First-principles data

r²SCAN+rVV10 run on hydroxylated (101) face of α-cristobalite (SiO₂) bearing 4.9 Q³ silanols per nm², etch step (*O)2(*S)SiF + CH3F(g) → (*O)2SiF2 + *S(CH3) (CH3F breaking the Si-S back bond; S in place of one of the site's O neighbours), supercell cross-section 1.63 nm² (remark: not checked against measurements) finished: adsorption energy of the pre-reaction complex (negative if exothermic) = -0.42 eV, ΔE_rxn (separated reactants → product, best site found) = -0.68 eV